According to DD-PBE0 on HSE06 geometries, a Cl_As center in gallium arsenide GaAs (charge +1, spin 1/2, about C3v symmetry, nucleus: As with 4 Ga at 2.45 Å, 6.16 Å from the atom with the most spin, mean of 3 alike) (remark: this charge is never the stable one; the isotropic part lacks core polarization) has an A_iso(⁷⁵As) of 87.8 MHz and a b(⁷⁵As) (anisotropic hf term, A∥ = a + 2b) of 5.87 MHz.